DFT results

Formula	Symmetry	System	Method	Result
Cd₆SSe₃Te₂	#6	antimony on the tellurium site (site 1 of 2), 1 in 8	DFT-r2SCAN	substitution energy 1.7 eV
MgGaAlSe₃Te	#1	-	DFT-HSE06	theoretical widest gap near the Fermi level 2.765 eV; theoretical gap between filled and empty levels 2.765 eV